DFT results

According to r²SCAN, Cs₃Hf₆Zr₄C₅O₁₀ (Cmcm) has a volumetric mass density of 7.59 g/cc, a decomposition energy ΔE_d (compound minus competing phases) of 49 meV per atom, an atomisation energy per atom of 6.98 eV atom⁻¹ and a density of states at the Fermi energy of 0.13 per eV per atom.
At the r2SCAN+rVV10 level, Na₃HI₂ (Cmcm) (ISPIN = 1) shows a volumetric mass density of 3.18 g/cc and an atomisation energy per atom of 2.48 eV atom⁻¹.
According to r2SCAN+rVV10, KI (Pm3̄m) has a volumetric mass density of 3.62 g/cc, a decomposition energy ΔE_d (compound minus competing phases) of 41 meV per atom and an atomisation energy per atom of 2.84 eV atom⁻¹. In the lab, KI (Fm-3m) shows a cohesive energy of 124.3 kcal/mol (298 K). In the lab, KI (cubic, Fm-3m) shows a density of 3.12 g/cm³ (298 K).
At the r²SCAN level, α-AgVO₃ shows a volumetric mass density of 4.76 g/cc, a decomposition energy ΔE_d (compound minus competing phases) of 5 meV per atom and an atomisation energy per atom of 5.06 eV atom⁻¹. As measured, AgVO3 (orthorhombic) has a density of 5200 kg/m³.
According to r²SCAN, Li₂SrHf₂N₄ (R3̄m) has a volumetric mass density of 8.03 g/cc and an atomisation energy per atom of 5.55 eV atom⁻¹.
At the r2SCAN+rVV10 level, Ge (R3̄m) shows a volumetric mass density of 5.34 g/cc, a decomposition energy ΔE_d (compound minus competing phases) of 44 meV per atom, an atomisation energy per atom of 4.02 eV atom⁻¹ and a density of states at the Fermi energy of 0.06 per eV per atom. Experiment gives Ge (Fd-3m) a density of 5.36 g/cm³ (298 K). Experiment gives Ge (diamond, Fd-3m) a cohesive energy of 3.85 eV per atom (0 K).
At the r2SCAN+rVV10 level, K₂₉Li₃Si₃₂ (R3̄) (ISPIN = 1) shows a volumetric mass density of 1.75 g/cc and an atomisation energy per atom of 3.06 eV atom⁻¹.
According to r2SCAN+U+rVV10, Cu(NO3)2 (Pbca) has a volumetric mass density of 3.08 g/cc and a decomposition energy ΔE_d (compound minus competing phases) of -69 meV per atom.